A neutral V_Hf center (4-fold site) in Hf2CoAuSn2 (space group R3m) (24-atom cell) was studied in DFT (PBEsol) (remark: doubtful: the moment doesn't fit the electron count, so bands are partly filled on this k-mesh), where its theoretical maximum gap around the Fermi energy equals 0.378 eV and its theoretical energy gap between occupied and unoccupied states equals 0.000 eV. The (010) surface of CaZn3O4 (space group Amm2) (3.9 Å film) was studied in r2SCAN meta-GGA (remark: doubtful: the cells may differ in a second way, such as a distortion that only some of them made, so their differences needn't come from the stated change), where its specific surface energy equals 2.73 J/m^2.